| Formula | Symmetry | Theory | Result |
|---|---|---|---|
| orthorhombic CaPdSn₂ | Cmcm | r2SCAN meta-GGA | reflectivity at 450 nm 52 %; reflectivity at 550 nm 51 %; reflectivity at 633 nm 50 %; reflectivity at 650 nm 50 % |
| trigonal AgMgIrCl₆ | P3̄1c | r2SCAN meta-GGA | volume 22.3 Å3/atom |
| BaAuSi | P213 | r2SCAN meta-GGA | reflectance trough wavelength 480 nm; reflectance at the dip 37 % |
| tetragonal HfPt₅Zn₄ | P4/mmm | r2SCAN meta-GGA | mean atoms-in-molecules (AIM) basin volume for Hf 12.4 Å^3; mean atoms-in-molecules (AIM) basin volume for Pt 19.3 Å^3; mean atoms-in-molecules (AIM) basin volume for Zn 10.1 Å^3 |
| orthorhombic FrLi₂As | Pmmn | r2SCAN+SOC | hole-band spin splitting 0.00 meV; valence-band spin-splitting coefficient α 0.00 eV Å; SOC-induced conduction-band spin splitting 0.00 meV; coefficient α of the linear-in-k spin splitting in the conduction band 0.00 eV Å |
| orthorhombic Zr₅Sn₂Si₂ | Cmce | r2SCAN meta-GGA | mean imaginary part of the interband dielectric function from 800 to 2500 nm 30 |
| orthorhombic SrPdZn₂ | Cmcm | r2SCAN meta-GGA | unscreened plasma frequency 4.69 eV; Fermi velocity v_F (rms) 5.84 ×10⁵ m/s; figure of merit ρ_0λ 15.1 ×10⁻¹⁶ Ω m²; minimum plasma frequency 3.38 eV; ω_p,max 5.32 eV; ρ × λ (best axis) 11.8 ×10⁻¹⁶ Ω m² |
| monoclinic Cs₂CrH₄F₁₀ | P2₁/c | r2SCAN+U | mean atoms-in-molecules (AIM) basin volume for Cs 34.7 Å^3; mean atoms-in-molecules (AIM) basin volume for Cr 6.3 Å^3; mean atoms-in-molecules (AIM) basin volume for H 1.0 Å^3; mean atoms-in-molecules (AIM) basin volume for F 16.5 Å^3 |